When V_O+NH near the interface of amorphous SiO₂ on amorphous InGaZnO₄ (0.3 Å into the amorphous SiO2 from interface 1) is calculated with TASK (remark: one site in one model; a metastable level in HSE06; the passivant doesn't stay bonded at the defect; includes a wider rearrangement of the stack; an unsure charge correction; the same calculation in HSE06 missed its lab check), the defect level (+6/+5) above E_V of a-InGaZnO₄ is 0.86 eV. We ran TASK on an Al vacancy near the interface of amorphous Al2O3 on amorphous InGaZnO4 (1.8 Å into the amorphous Al2O3 from interface 1) (remark: one site in one model; one charge is only metastable; the glass itself may hold the carrier; the same calculation in HSE06 missed its lab check) and found that its defect level (0/-1) above E_V of a-InGaZnO₄ is 0.00 eV.